Calculated properties

* CoPZr (space group Pnma): r2SCAN meta-GGA formation energy -1.14 eV per atom
* InNaS<sub>2</sub> (space group P2): r2SCAN+rVV10 formation energy -1.08 eV per atom
* Cs<sub>2</sub>F<sub>6</sub>LiY (space group Fm-3m): HSE06 hybrid DFT formation energy -3.45 eV per atom
* O<sub>7</sub>Sc<sub>2</sub>V<sub>2</sub> (space group C2/m): r2SCAN+U formation energy -3.13 eV per atom
* C<sub>2</sub>La<sub>2</sub>N<sub>4</sub>O (space group C2/c): DFT (PBE) formation energy -1.27 eV per atom
* Al<sub>2</sub>O<sub>5</sub>Si (space group C2/c): r2SCAN meta-GGA formation energy -3.12 eV per atom; vs expt.: Al2O5Si (sillimanite, Pnma): formation enthalpy = -2587.8 kJ/mol (298 K)
* Co<sub>2</sub>In<sub>6</sub>Mn<sub>3</sub>Rb (space group P6/mmm): r2SCAN meta-GGA formation energy -0.04 eV per atom
* AsP<sub>2</sub>SbSe<sub>6</sub> (space group P1), NSP calculation: vdW-DF-cx formation energy -0.07 eV per atom